First-principles data

formula & case & method & remark & log10(equilibrium coverage) of the molecularly adsorbed species at 250 °C, as a fraction of sites and with reactions neglected \\
\hline
bare W(110) & bis(cyclopentadienyl)dihydridomolybdenum adsorbed on a full inhibitor layer of (dimethylamino)trimethylsilane (bound by SiMe3(NMe2) → SiC5H14N* + ½ H2; 2.0 per nm²), less one molecule per cell,, 1.48 nm² cell, gas at 10 Pa & transition-state theory on optB88-vdW//r2SCAN+rVV10 & not checked against measurements; with estimated vibrations & 0.0 \\
clean (110) surface of molybdenum & HfCl4 adsorbed on a full inhibitor layer of butanal (bound by butanal → C4H7O* + ½ H2; 5.9 per nm²), less one molecule per cell,, cell footprint 1.54 nm², gas pressure set to 10 Pa & transition-state theory on optB88-vdW//r2SCAN+rVV10 & not checked against measurements; the adsorbed precursor has a lower state, perhaps behind a barrier; with estimated vibrations & -8.1 \\
model native oxide of W: a-WO$_{3}$, 4.1 OH nm⁻² & butanethiol adsorbed, cell footprint 1.46 nm², gas pressure set to 10 Pa & transition-state theory on HSE06-D3(BJ)//r2SCAN+rVV10 & not checked against measurements; one patch of a glass that a learned potential made & -4.2 \\
bare TiN(100) slab & butyltrihydroxysilane adsorbed, cell footprint 1.16 nm², gas pressure set to 10 Pa & transition-state theory on rev-vdW-DF2//r2SCAN+rVV10 & not checked against measurements & -1.3 \\